First-principles data

crystal & space group & case & theory & remark & result & experiment \\
\hline
TiCrNiAl & F-43m & +2.4% uniaxial strain along [001], other dimensions held & HSE06 & - & maximum atom-resolved spin moment 3.796 μ_B; strain-induced change in total energy 4.556 meV atom⁻¹; uniaxial tensile stress (negative in compression) 4.216 GPa & - \\
hexagonal CsVCl3 & P63/mmc & - & PBEsol+SOC & not the ground state & maximum atom-resolved spin moment 2.600 μ_B; maximum on-site orbital magnetic moment (absolute value) 0.034 μ_B & ordered moment = 1.97 μB (CsNiCl3 type, for V) \\
CoPd$_{7}$ & Fm$\bar{3}$m & - & r2SCAN & - & maximum atom-resolved spin moment 2.384 μ_B; polycrystalline Poisson's ratio ν (Hill average) 0.338; longitudinal wave velocity of the polycrystalline aggregate 4.866 km/s; transverse acoustic velocity v$_{T}$ in polycrystalline form 2.407 km/s; Debye temperature from elastic wave velocities 328.9 K & - \\
CuAgCoBr$_{4}$ & I$\bar{4}$ & - & r2SCAN & - & maximum atom-resolved spin moment 2.500 μ_B & - \\
Ba$_{2}$V$_{3}$O$_{9}$ & P2$_{1}$ & biaxially strained by +1% in the (001) plane, cell otherwise fixed & BEEF-vdW & - & maximum atom-resolved spin moment 0.938 μ_B & - \\
Cu$_{2}$SnSiO$_{6}$ & Pmm2 & - & HISS & not the ground state & maximum atom-resolved spin moment 0.799 μ_B & - \\
RbIrF$_{6}$ & R$\bar{3}$m & - & SCAN+rVV10 & - & maximum atom-resolved spin moment 0.061 μ_B & - \\
SrCu$_{3}$O$_{4}$ & Cmmm & - & HSE06 & doubtful & maximum atom-resolved spin moment 0.651 μ_B & - \\
MoVSe$_{4}$ & P$\bar{6}$m2 & - & HSE06+D3(BJ) & - & maximum atom-resolved spin moment 1.164 μ_B & - \\
Cs$_{2}$VF$_{4}$ & I4/mmm & - & PBEsol & - & maximum atom-resolved spin moment 2.319 μ_B & - \\
M'-type GdTaO$_{4}$ & - & (001) biaxial strain, ε = -2% & r2SCAN & - & maximum atom-resolved spin moment 6.928 μ_B; strain-induced change in total energy 9.094 meV atom⁻¹; mean biaxial stress (tension positive) -5.965 GPa & - \\
karelianite (V$_{2}$O$_{3}$) & - & - & HSEsol & - & maximum atom-resolved spin moment 1.657 μ_B & ordered moment = 1.2 μB (for V) \\
Ba$_{2}$OsBiO$_{6}$ & R$\bar{3}$ & - & r2SCAN+SOC & not the ground state & maximum atom-resolved spin moment 2.046 μ_B; maximum on-site orbital magnetic moment (absolute value) 0.082 μ_B & - \\
Mg$_{2}$Sc$_{2}$MoWO$_{8}$ & C2/m & uniaxial strain ∥ [010]: -0.75% & r2SCAN+D3(BJ)-ATM & not the ground state & maximum atom-resolved spin moment 1.621 μ_B & - \\
CdMn$_{2}$TiO$_{6}$ & R3 & lattice parameters set to CdMn$_{2}$SnO$_{6}$ values & LDA & - & maximum atom-resolved spin moment 4.635 μ_B & - \\
NaTbO$_{2}$ & I4$_{1}$/amd & (001) biaxial strain, ε = +1% & PBEsol+U & - & maximum atom-resolved spin moment 5.889 μ_B & - \\
CdMn$_{2}$SnO$_{6}$ & R3 & - & PBEsol+SOC & - & maximum atom-resolved spin moment 4.325 μ_B; maximum on-site orbital magnetic moment (absolute value) 0.021 μ_B & - \\
Hf8Co2MgAg & I4/mmm & - & PBEsol & doubtful: two programs disagree under PBEsol & maximum atom-resolved spin moment 0.444 μ_B & - \\
Fr$_{2}$MnI$_{2}$Cl$_{4}$ & I4/mmm & (001) biaxial strain, ε = -1% & HSE06 & - & maximum atom-resolved spin moment 3.484 μ_B; strain-induced change in total energy 1.321 meV atom⁻¹; mean biaxial stress (tension positive) 0.299 GPa & - \\
RuLaCa2O6 & P-1, #2 & in the Ba2LaRuO6 lattice & MS-B86bl & - & maximum atom-resolved spin moment 2.093 μ_B & - \\
Ba$_{2}$ZrMnO$_{6}$ & Fm$\bar{3}$m & - & MN15-L & not the ground state & maximum atom-resolved spin moment 3.390 μ_B & - \\
LiFeSn$_{2}$O$_{6}$ & R3 & - & OFR2 & not the ground state & maximum atom-resolved spin moment 4.009 μ_B & - \\
RbOsF$_{6}$ & R$\bar{3}$m & lattice parameters set to CsOsF$_{6}$ values & HSE12 & - & maximum atom-resolved spin moment 1.753 μ_B & - \\
La$_{2}$CoNiO$_{6}$ & R$\bar{3}$ & - & r2SCAN+rVV10 & - & maximum atom-resolved spin moment 1.462 μ_B & - \\
MnGe$_{2}$SeTe$_{2}$ & P3m1 & - & PBEsol+SOC & not the ground state & maximum atom-resolved spin moment 4.226 μ_B; maximum on-site orbital magnetic moment (absolute value) 0.020 μ_B & - \\
MnSe & Cmc2$_{1}$ & - & HSE06 & - & maximum atom-resolved spin moment 4.397 μ_B & - \\
TaFe2Al & Fm-3m & on the lattice of VFe2Al & PBEsol & - & maximum atom-resolved spin moment 0.000 μ_B & - \\
KFePb$_{2}$O$_{6}$ & R3 & - & r2SCAN+rVV10 & not the ground state & maximum atom-resolved spin moment 2.388 μ_B & - \\
BaMnSO & P21/m & - & HSEsol & - & maximum atom-resolved spin moment 4.328 μ_B & - \\
CrGeF$_{6}$ & R$\bar{3}$ & - & r2SCAN-L & - & maximum atom-resolved spin moment 3.557 μ_B & - \\
AlNiF$_{6}$ & R$\bar{3}$ & - & r2SCAN & doubtful: two programs disagree under PBEsol & maximum atom-resolved spin moment 2.259 μ_B & - \\
NiSnF$_{6}$ & R$\bar{3}$ & -3% strain along [0001], no Poisson relaxation & r2SCAN & - & maximum atom-resolved spin moment 1.769 μ_B; strain-induced change in total energy 3.506 meV atom⁻¹; uniaxial tensile stress (negative in compression) -2.929 GPa & - \\